First-principles data

r²SCAN predicts that Hf$_{3}$Ni$_{3}$Pt$_{9}$In (P$\bar{6}$m2) has a formation energy from the elements of -0.85 eV atom⁻¹.
r²SCAN gives Pd9Zn9Si2 (I4mm) a cell volume per atom of 14.2 Å^3/atom.
r²SCAN gives Th$_{10}$Pt$_{8}$Sn$_{5}$ (P4/mbm) a ρ of 12.64 g/cm3, an energy relative to the most stable decomposition products of 57 meV atom⁻¹, a cohesive energy of the solid of 6.36 eV atom⁻¹ and a DOS at the Fermi level of 0.47 per eV per atom.
r²SCAN gives Cu$_{3}$PSeS$_{3}$ (Pmn2$_{1}$) an electronic contribution to the dielectric constant from r2SCAN of 9.46.
r2SCAN+rVV10 gives K$_{2}$AgBi (Cmcm) a ρ of 4.71 g/cm3, an energy relative to the most stable decomposition products of -17 meV atom⁻¹ and a cohesive energy of the solid of 2.29 eV atom⁻¹.
r2SCAN+U gives Mn2O3 (R-3) a formation energy from the elements of -1.99 eV atom⁻¹. As measured, Mn2O3 (phase not stated) has a formation enthalpy of -971 kJ/mol, or -2.01 eV/atom (298 K).
r²SCAN predicts that Be$_{4}$WN$_{4}$ (P3m1) has a magnetic moment of 0.00 μ_B/atom.
HSE predicts that Ag$_{7}$MnV$_{7}$SiF$_{48}$ (C2/m) has a theoretical minimum vertical gap between the valence and conduction bands of 1.84 eV.
r²SCAN gives Cu$_{3}$Sn (Cmcm) a formation energy from the elements of 0.03 eV atom⁻¹. When Cu3Sn (ε) is measured, the formation enthalpy is -31 kJ/mol (298 K).
r2SCAN+rVV10 predicts that InGaS$_{2}$ (R3m) has a bulk modulus B$_{0}$ of 33 GPa.
r²SCAN gives U4Hf5P10 (C2/m) a formation energy from the elements of -1.33 eV atom⁻¹.
HSE predicts that beryllium arsenide (Be$_{3}$As$_{2}$) (I$\bar{4}$2d) has a theoretical minimum vertical gap between the valence and conduction bands of 1.10 eV, a theoretical band gap with SOC of 1.01 eV, a ρ of 4.01 g/cm3 and an energy relative to the most stable decomposition products of 25 meV atom⁻¹.
rev-vdW-DF2 predicts that PdCuIn$_{2}$ (P6$_{3}$/mmc) has a cell volume per atom of 18.6 Å^3/atom.
HSE predicts that NdYAl$_{2}$O$_{6}$ (P2$_{1}$/m) (remark: 4f levels left out) has a theoretical minimum vertical gap between the valence and conduction bands of 6.43 eV.
r²SCAN gives the Ta$_{6}$FeIr(221) surface (Pm$\bar{3}$) a specific surface energy of 3.06 J/m^2.
an optimally tuned hybrid with spin-orbit coupling predicts that LiTlAgInSe$_{4}$ (I$\bar{4}$) has a theoretical band gap of 1.40 eV.
r²SCAN gives the TaW$_{2}$Mo$_{2}$(11$\bar{2}$0) surface (R$\bar{3}$m) a work function Φ of 4.65 eV.
r2SCAN+rVV10 predicts that BiSbTeSe$_{2}$ (R3m) has a modulus of rigidity (G) of 21 GPa and an elastic modulus (E) of 51 GPa.
r²SCAN gives MgZrInB3 (R-3m) a modulus of rigidity (G) of 63 GPa and an elastic modulus (E) of 161 GPa.
r²SCAN gives LiMn3Sb2 (P4/nmm) a magnetic moment of 0.74 μ_B/atom.
r²SCAN gives Lu$_{4}$O$_{2}$NH$_{5}$ (P$\bar{4}$2m) a ρ of 9.08 g/cm3, an energy relative to the most stable decomposition products of 58 meV atom⁻¹ and a cohesive energy of the solid of 5.04 eV atom⁻¹.
r²SCAN predicts that PaPtSn (F-43m) has a cell volume per atom of 24.8 Å^3/atom.
HSE predicts that FrMgSb (P6$_{3}$/mmc) has a theoretical band gap of 1.05 eV.
a hydrogen-like model (on r2SCAN+rVV10's band mass) predicts that N on C's site in BaSrC3 (Cm) (remark: a hydrogen-like estimate) has a depth of the impurity donor level below the bottom of the conduction band of 0.03 eV and a distance of the deepest charge transition level from the closer band edge of 0.03 eV.
r²SCAN predicts that YV$_{3}$O$_{9}$ (C2/c) has a magnetic moment of 0.00 μ_B/atom.
r2SCAN+rVV10 predicts that IrBiSb (P2$_{1}$/c) has a formation energy from the elements of -0.26 eV atom⁻¹.
r²SCAN gives the Ga$_{36}$AsN$_{35}$(10$\bar{1}$0) surface (P3m1) a specific surface energy of 1.56 J/m^2.
r2SCAN+rVV10 gives the V$_{3}$Te$_{2}$(001) surface (I4/mmm) a specific surface energy of 0.23 J/m^2.
r²SCAN gives TlPd$_{3}$O$_{4}$ (Fm$\bar{3}$m) a bulk modulus B$_{0}$ of 161 GPa.
HSE gives Au$_{2}$SiO$_{3}$ (P4$_{1}$) (remark: with spin-orbit coupling) an energy relative to the most stable decomposition products of 166 meV atom⁻¹.
r²SCAN gives the (11-21) surface of Zr4Mn3Fe3Si2 (P-6m2) a specific surface energy of 2.09 J/m^2.
r²SCAN predicts that Er$_{8}$Co$_{23}$PdB$_{16}$ (Fmmm) has a formation energy from the elements of -0.45 eV atom⁻¹.